Within r2SCAN ΔSCF on r2SCAN+rVV10 geometries, a C atom (in C9H24HfN3; bonded to 3 H and N; one of 3 alike) of the adsorbed product of the step Hf(NEtMe)4 → Hf(NEtMe)3* + NEtMe* on TiN(100) (clean surface) (surface coverage 0.86 nm⁻²) (remark: not checked against measurements; the product may have lower forms) is found to have an initial-state part of the C 1s shift (relative to C bonded to 3 H and N in gaseous Hf(NEtMe)4, a mean over 4 such atoms, after adding the adsorbate-free surface's work function) of 0.58 eV.